Ca2Bi10O17 (space group P1) by r²SCAN+rVV10 → B0 41 GPa